- Mo₂SSe₂Te (space group R3m), -1.2% (0001) biaxial strain: MACE-MPA-0+D3(BJ) (machine-learned potential) energy relative to the unstrained cell 3.426 meV/atom, mean in-plane stress, positive in tension -2.311 GPa
- CaGa₆ (space group P4/mmm): DFT-LDA (remark: doubtful: it includes the strain energy of another functional's geometry) energy of formation -0.27 eV/atom